Ba₃SiS₃O₂ (Cmm2) by PBEsol+D4 => electron band mass 0.90 m0
Sc₆CN₂, thin (100)-oriented layer, ca. 14 Å thick, in the ordered crystal's own setting by LDA => electronic DOS in a window of about ±0.2 eV centered on the Fermi energy 0.737 states/eV per atom
bismuth tantalate(010) surface (Cm), 3.9 Å thick by HISS => electron affinity (EA) 2.88 eV
chalcopyrite ZnSiSb₂(110) surface, 8.5 Å thick by optB88-vdW => E_vac − E_VBM 4.72 eV
rock-salt zinc oxide, rhodium substituting for zinc (Rh_{Zn}), site fraction 1/16 by r2SCAN => ΔE_sub 3.51 eV
Au₂SnSb (R3m) by HISS+SOC => theoretical E_gap 0.00 eV
Sr5PtAg2 (P-1), Pd substituting for Pt, 1 in 4 by PBEsol => electronic DOS in a window of about ±0.4 eV centered on the Fermi energy 0.593 states/eV per atom
La₅Ga₄Al(101) surface (P4/mmm), 10.9 Å thick by MACE-MPA-0 (machine-learned potential) => surface energy 0.97 J m⁻²